| Crystal | Space group | Functional | Cell volume per atom [Å³ per atom] |
|---|---|---|---|
| Ga1 Sc2 Te1 | P6_3/mmc, hexagonal | r2SCAN meta-GGA | 24 |
| N1 Nb3 Si1 | Cmcm, orthorhombic | r2SCAN meta-GGA | 14 |